Q: What does one-shot HSE06 on r2SCAN+rVV10 orbitals and geometries give for an isolated slab with 5 metal-atom layers built from bulk P42/nmc ZrO₂ in the (101) orientation (indices referred to a 3.6 × 3.6 × 5.2 Å cell, 4 O adsorbed as peroxide per 45 Å² surface cell on each side) (remark: this method missed its lab check; the k-mesh can miss a band edge)?
A: The depth of the bulk valence band maximum below the higher of the two surface vacuum levels is 8.75 eV and the bulk-referenced IP of the surface with the lower vacuum energy is 8.60 eV.

Q: What does HSE06 on r2SCAN+rVV10 geometries give for a polar o-phase (Pca21) Hf₀.₅Zr₀.₅O₂ (001) film with 6 layers of metal ions and vacuum on both sides (P ∥ c, alternating Hf/Zr planes, 1 × (OH⁻ on the P+ face, H⁺ on the P− face) adsorbed per 26 Å²) (remark: this method missed its lab check; sensitive to the arrangement of H; the k-mesh can miss a band edge)?
A: The IP (bulk VBM, P⁺ surface) is 7.57 eV and the bulk-based ionization potential (IP) of the negative polar face is 7.38 eV.